NiPt5Fe2 (space group I4/mmm) | HISS | density of electronic states g(E) within roughly 0.2 eV on either side of the Fermi level 0.287 states/eV per atom | spin polarisation in the vicinity of the Fermi level -11.06 % | highest spin moment of any atom 3.618 Bohr magnetons
ZrInSn (space group Cmcm, orthorhombic) | vdW-DF-cx | density of electronic states g(E) within roughly 0.2 eV on either side of the Fermi level 0.518 states/eV per atom
EuCo2Ge2 (space group I4/mmm) | PBEsol+U | density of electronic states g(E) within roughly 0.2 eV on either side of the Fermi level 0.524 states/eV per atom | spin polarisation in the vicinity of the Fermi level 16.79 % | highest spin moment of any atom 6.698 Bohr magnetons
TaWMoSi<sub>6</sub> (space group Fmm2, orthorhombic) | r²SCAN | density of electronic states g(E) within roughly 0.2 eV on either side of the Fermi level 0.262 states/eV per atom
BaCuGe<sub>3</sub> (space group I4mm, tetragonal) | r²SCAN | density of electronic states g(E) within roughly 0.2 eV on either side of the Fermi level 0.193 states/eV per atom | G<sub>H</sub> 38.45 GPa | E<sub>VRH</sub> 96.57 GPa | C<sub>11</sub> 103.5 GPa | C<sub>12</sub> 61.98 GPa | C<sub>13</sub> 38.76 GPa
MoNb2W3 (space group P4/mmm) | r²SCAN | density of electronic states g(E) within roughly 0.2 eV on either side of the Fermi level 0.403 states/eV per atom
NiPtAl<sub>2</sub> (space group I-4m2, tetragonal), on the lattice of NiCuAl2 | PBEsol | density of electronic states g(E) within roughly 0.2 eV on either side of the Fermi level 0.244 states/eV per atom | average Fermi velocity 7.702 10⁵ m/s | highest spin moment of any atom 0.000 Bohr magnetons
HfOsP (space group P-62m, hexagonal), on the lattice of TiOsP | PBEsol | density of electronic states g(E) within roughly 0.2 eV on either side of the Fermi level 0.547 states/eV per atom